Computed values

Q: What does DFT (r2SCAN) give for a neutral oxygen monovacancy in Na2TiTeO6 (space group R3, rhombohedral) (in the oxygen-rich limit)?
A: The formation energy is 2.81 eV.

Task: estimate the DFT (r2SCAN) result for a neutral C vacancy in HfNb2C2 (space group R3m) (C-rich).
Answer: formation energy 2.37 eV

Task: estimate the DFT (r2SCAN) result for a neutral sulfur monovacancy in Cu2CdSnSeS3 (space group Cm, monoclinic) (in the sulfur-rich limit).
Answer: formation energy 1.74 eV

Task: estimate the r2SCAN+U result for a neutral vanadium monovacancy in IrVO5 (space group C2/c, monoclinic) (in the vanadium-rich limit).
Answer: formation energy 9.92 eV